DFT results

Q: What does r²SCAN+rVV10 give for a film of cubic ZnS(110) on BeSe(110)?
A: The Ev(ZnS) - Ev(BeSe) is -0.40 eV.

Q: What does r²SCAN+rVV10 give for Fd-3m TiW(110) [bcc (110)] on Pnma PdSi(101)?
A: The work of separation is 3.78 J/m^2, the minimum distance across the interface d_min is 2.50 angstrom and the work function difference (TiW minus PdSi) is -0.25 eV.

Task: estimate the r²SCAN result for a HfTi gate electrode on amorphous SiO2 (remark: a learned potential made the glass).
Answer: effective metal work function 3.698 eV, Φm of the separated electrode 3.423 eV and unrelaxed interfacial separation energy per unit area 3.730 J/m^2

Q: What does r²SCAN+rVV10 give for LiZn(100)/ThOTe(001)?
A: The minimum distance across the interface d_min is 2.78 angstrom and the interfacial dipole is -1.11 eV.